| formula | case | method | remark | initial-state Zn 1s binding-energy shift (relative to its element's mean in the defect-free film) [eV] | initial-state Zn 1s binding-energy shift (relative to the same atom without the defect) [eV] |
|---|---|---|---|---|---|
| amorphous Ga-Zn oxide (Ga:Zn = 1:5) | Zn atom (bonded to 4 O; 3.85 Å from the defect) at an O vacancy holding one H (charge +1; as H on metal; the missing O was bonded to 1 Ga and 2 Zn; nearest metals Ga at 1.7 Å, Zn at 1.9 Å, Zn at 2.1 Å, Ga at 3.2 Å and Zn at 3.2 Å) | r2SCAN meta-GGA | not checked against measurements; a learned potential made the glass; without the cell's charged background, about 0.2 eV higher per unit of positive charge; with the core hole its sign may differ | 0.10 | 0.13 |